Simulation summary

| Formula | Symmetry | Method | Formation energy [eV per atom] |
|---|---|---|---|
| Ba2OS | R-3m | WC | -2.5 |
| cubic Ca2ZrTiO6 | No. 225 | DFT-PBEsol | -3.2 |